DFT results

Compound	Space group	Method	Extinction coefficient k of the film at 365 nm	Re(ñ) of the film at 365 nm
Cu2HfGa	Fm-3m	r2SCAN, with independent particles	2.12	2.96
Sc4Os7Ge6	Im-3m	r2SCAN, with independent particles	2.65	3.52
GdCo2Ge2	I4/mmm	r2SCAN, with independent particles	2.21	2.49
HfZnAl	Imma	r2SCAN, with independent particles	2.75	2.77
copper(II) gallate	I4_1/amd	r2SCAN+U with the gap of HSE06, with independent particles	0.26	2.27
Bi12ZnO20	I23	r2SCAN, with independent particles	0.33	2.93
Rh3HgPbS2	R-3m	r2SCAN, with independent particles	2.02	2.58
ZnGaPS	Pmm2	r2SCAN with the gap of HSE06, with independent particles	0.27	3.22
Heusler Co2TiAl	-	r2SCAN, with independent particles	3.45	3.51
anti-CdI2-type dititanium monoxide	-	r2SCAN, with independent particles	2.55	2.97
rhodochrosite (MnCO3)	R-3c	r2SCAN+U with the gap of HSE06, with independent particles	0.00	1.81
Nb5Cu4Si4	I4/m	r2SCAN, with independent particles	2.57	2.91
YZr2N3	P-3m1	r2SCAN, with independent particles	0.51	1.82
Sc5Zn2Sb	I4/mcm	r2SCAN, with independent particles	1.99	2.40
ferrous molybdate	P-1	r2SCAN with the gap of HSE06, with independent particles	0.68	1.73
Hf3BN2	Immm	r2SCAN, with independent particles	1.44	2.47